| compound | symmetry | case | method | remark | surface energy [J/m²] |
|---|---|---|---|---|---|
| La2CrO6 | C2/c | (001) surface, 8.0 Å film | HISS+SOC | doubtful: it includes the strain energy of another functional's geometry | 0.7 |
| FrGaS₂ (001) | C2/c | slab thickness = 5.4 Å | PET-MAD-S 1.6 (machine-learned potential) | - | 0.4 |
| Rb₂SrSn₂Se₄ (010) | C2/m | slab thickness = 8.4 Å | rMS-RPBEl | doubtful: it includes the strain energy of another functional's geometry | 0.2 |
| VRhSb | F-43m | (110) surface, 6.4 Å film | PBEsol | - | 1.5 |
| MnFe₂Ga (110) | Fm3̄m | slab thickness = 6.0 Å | MACE-MPA-0 (machine-learned potential) | not the ground state | 1.9 |
| Ba₂Sr₃Ca₄ (001) | C2/m | slab thickness = 8.6 Å | vdW-DF3-opt1 | doubtful: it includes the strain energy of another functional's geometry | 0.5 |
| Hf4CN | I41md | (100) surface, 11.3 Å film | PET-OMat-S (machine-learned potential) | - | 1.9 |
| Sr₃MgIn₂ (110) | P4/mmm | slab thickness = 11.5 Å | r²SCAN | - | 0.6 |
| NbNi4 | Imma | (001) surface, 12.2 Å film | MACE-MPA-0 (machine-learned potential) | - | 2.1 |
| Mg₂GeO₄ (001) | Fddd | slab thickness = 13.5 Å | r²SCAN+D3(BJ)-ATM | - | 1.3 |
| Pt₇Ag₅ (100) | P2/m | slab thickness = 5.9 Å | PBEsol | - | 1.9 |
| Mg₂Zn₃Ga₄ (110) | Fmmm | slab thickness = 4.4 Å | PBEsol | doubtful: the cells may differ in a second way, such as a distortion that only some of them made, so their differences needn't come from the stated change | 0.8 |
| Cd₅SSe₄ (100) | I4̄ | slab thickness = 14.3 Å | PET-OMAD-S (machine-learned potential) | - | 0.6 |
| ZrTiSi (100) | P4/nmm | slab thickness = 3.8 Å | r²SCAN | - | 2.2 |
| Sr2Ni3 | Cmce | (110) surface, 4.5 Å film | LDA | - | 1.1 |
| Sr₂PdZn (112̄0) | R3m | slab thickness = 6.6 Å | LDA | doubtful: it includes the strain energy of another functional's geometry | 0.9 |
| HfZrAs2S2 | Imm2 | (100) surface, 7.1 Å film | MACE-MPA-0 (machine-learned potential) | - | 1.1 |
| VPt4Pd2 | C2/m | (110) surface, 10.5 Å film | HSE06 | doubtful: it includes the strain energy of another functional's geometry | 1.9 |
| Ba3Zn4Ge2 | C2/m | (010) surface, 8.8 Å film | SOGGA | doubtful: it includes the strain energy of another functional's geometry | 0.8 |
| CoO (112̄0) | P6₃mc | slab thickness = 8.6 Å | LDA | not the ground state; doubtful: it includes the strain energy of another functional's geometry | 1.5 |
| PtAuAg₂ (112̄0) | R3̄m | slab thickness = 5.6 Å | EAM (force field) | - | 1.4 |
| AuCu₅Sn₆ (112̄0) | P3̄1m | slab thickness = 7.2 Å | PBEsol | - | 0.9 |
| Tl₂HgSe₂ (010) | Pbam | slab thickness = 17.1 Å | HSE06 | - | 0.2 |
| MgCdS₂ (010) | Pmmn | slab thickness = 7.9 Å | MS2 | doubtful: it includes the strain energy of another functional's geometry | 0.4 |